Computed values

Calculations on V2MoSe6 [Cmcm] with r2SCAN+rVV10 yield an energy of formation of -0.77 eV/atom. Calculations on CuInSn₂SiN₄ [No. 14] with r2SCAN+rVV10 yield an energy of formation of -0.32 eV/atom. With DFT (r2SCAN), we obtain for Cu₅MgO₈ [No. 14] an energy of formation of -0.97 eV/atom. With DFT (r2SCAN), we obtain for Fe₅Co₃Ni₂ [No. 166] an energy of formation of -0.10 eV/atom. Calculations on PrZn3MnN4 [Pm] with DFT (r2SCAN) yield an energy of formation of -0.44 eV/atom. Calculations on Mn2SiTe4 [Pccm] with r2SCANh yield an energy of formation of -0.45 eV/atom. With r2SCAN+rVV10, we obtain for MgNiFeSnSe₄ [No. 6] an energy of formation of -0.59 eV/atom. With DFT (r2SCAN), we obtain for BaTa5Ni3 [P4/nmm] an energy of formation of 0.00 eV/atom. With r2SCANh, we obtain for AgInS2 [R-3m] an energy of formation of -0.56 eV/atom. Experiment gives SbF3 (orthorhombic, Ama2) a formation enthalpy of -915.5 kJ/mol (298 K). Calculations on SbF3 [P4/nmm] (no spin) with r2SCAN+rVV10 yield an energy of formation of -2.41 eV/atom. With r2SCAN+rVV10, we obtain for Sn₃GeTe₄ [No. 160] an energy of formation of -0.21 eV/atom. Calculations on V2Be17 [R-3m] with DFT (r2SCAN) yield an energy of formation of -0.14 eV/atom. With DFT (r2SCAN), we obtain for LiInSe₂ [No. 26] an energy of formation of -1.05 eV/atom. Calculations on MgSO₃·5H₂O [No. 1] with DFT (r2SCAN) yield an energy of formation of -1.28 eV/atom. Calculations on Sc₂TiO₅ [No. 59] with r2SCAN+rVV10 yield an energy of formation of -3.66 eV/atom. In experiments on CuO (monoclinic, C2/c), the formation enthalpy is -157.3 kJ/mol. With r2SCAN+rVV10, we obtain for CuO [No. 131] an energy of formation of -0.79 eV/atom.